Calculated properties

MgCl2 in P4_2/mnm, no. 136; LDA; hole effective mass (harmonic mean over directions) 1.422 m₀
ordered In0.5Al0.5N in P3m1, no. 156; PBE; hole effective mass (harmonic mean over directions) 0.431 m₀
ordered K3Ta0.5Nb0.5O8 in C2, no. 5, -1% biaxial strain parallel to (001); PBE (remark: doubtful); hole effective mass (harmonic mean over directions) 4.211 m₀
Sc2YAlO6 in P-6m2, at 16 GPa; LDA (remark: doubtful); hole effective mass (harmonic mean over directions) 1.992 m₀
ordered Zr0.5Ti0.5O2 in Cm, no. 8, uniaxially strained by +1.6% along [010], zero transverse strain; GLLB-SC (remark: doubtful); hole effective mass (harmonic mean over directions) 8.915 m₀
ordered Cr2S1.5Se1.5 in R3, no. 146, under uniaxial strain of -0.8% in the [0001] direction; PBEsol (remark: doubtful: the gap is so narrow that the bands may be inverted); hole effective mass (harmonic mean over directions) 0.334 m₀
ordered In0.75Ga0.25Se0.5S0.5 in R3m, no. 160; PBE+D3(BJ) (remark: doubtful); hole effective mass (harmonic mean over directions) 0.342 m₀
AlIn3PAs3 in Pm, at 4.5 GPa; LAK; hole effective mass (harmonic mean over directions) 0.216 m₀
AlGa2P2As in P3m1, no. 156, -1.2% biaxial strain parallel to (0001); PBEsol; hole effective mass (harmonic mean over directions) 0.212 m₀
ordered GeSe0.375Te0.625 in Cm, no. 8; rev-vdW-DF2 (remark: doubtful: the gap is so narrow that the bands may be inverted); hole effective mass (harmonic mean over directions) 0.298 m₀
NaScHf2O6 in Amm2; PBE (remark: doubtful); hole effective mass (harmonic mean over directions) 1.805 m₀
HgNa2O2 in I4/mmm, no. 139, +0.8% biaxial strain parallel to (001); LDA (remark: doubtful); hole effective mass (harmonic mean over directions) 1.709 m₀
YGa4InN6 in Cm, no. 8; revPBE (remark: doubtful); hole effective mass (harmonic mean over directions) 0.503 m₀
Li2TeO4 in Cmcm, no. 63; PBEsol (remark: doubtful); hole effective mass (harmonic mean over directions) 2.427 m₀
WHfLi2S6 in R3, no. 146; optB86b-vdW; hole effective mass (harmonic mean over directions) 1.006 m₀
ordered In0.5Ga0.25Al0.25P in R3m, no. 160, uniaxially strained by +2.4% along [11-20], zero transverse strain; vdW-DF2; hole effective mass (harmonic mean over directions) 0.177 m₀
Ba2OTe in R-3m, no. 166; PBEsol; hole effective mass (harmonic mean over directions) 0.443 m₀
Si2N2O in Cmc21, at 5 GPa; PBEsol (remark: doubtful); hole effective mass (harmonic mean over directions) 3.485 m₀
ZrGeSi4N8 in Pm, -3.6% biaxial strain in the (001) plane; GFN1-xTB (tight binding) (remark: doubtful); hole effective mass (harmonic mean over directions) 2.281 m₀
CaVAsO6 in Cm; PBEsol (remark: doubtful); hole effective mass (harmonic mean over directions) 6.344 m₀
Al4GaScN6 in Cm, no. 8; PBE (remark: doubtful); hole effective mass (harmonic mean over directions) 1.138 m₀
ordered In0.125Al0.875N in P3m1, no. 156, +2% biaxial strain parallel to (10-10); PBEsol; hole effective mass (harmonic mean over directions) 0.747 m₀; average in-plane stress (tensile positive) 7.235 GPa
BScN2 in P-4m2, no. 115; PW91; hole effective mass (harmonic mean over directions) 1.313 m₀
SnZrCl8 in P2, no. 3; GLLB-SC (remark: doubtful); hole effective mass (harmonic mean over directions) 2.304 m₀
Al4CdO7 in C2/c, no. 15, under uniaxial strain of -1.2% in the [100] direction; WC (remark: doubtful); hole effective mass (harmonic mean over directions) 1.592 m₀
ordered MoS1.5Te0.5 in Imm2, no. 44; optB88-vdW (remark: doubtful: the gap is so narrow that the bands may be inverted); hole effective mass (harmonic mean over directions) 2.267 m₀
YScN2 in P3m1, no. 156; LDA (VWN); hole effective mass (harmonic mean over directions) 0.436 m₀
ZrGeO4 in Cmmm, no. 65; PW91; hole effective mass (harmonic mean over directions) 1.788 m₀
ordered Cd0.5Zn0.5S0.5Se0.5 in P3m1, no. 156, -2% biaxial strain parallel to (0001); PBE; hole effective mass (harmonic mean over directions) 0.324 m₀
ordered W0.75Mo0.25S2 in P-6m2, no. 187; PBE; hole effective mass (harmonic mean over directions) 0.661 m₀
HfAl2SnO6 in P4/mmm, no. 123; LAK; hole effective mass (harmonic mean over directions) 0.414 m₀
MgMnO2 in Cm; SCAN (remark: not the ground state); hole effective mass (harmonic mean over directions) 2.576 m₀; maximum spin magnetic moment on a single atom 4.484 μ_B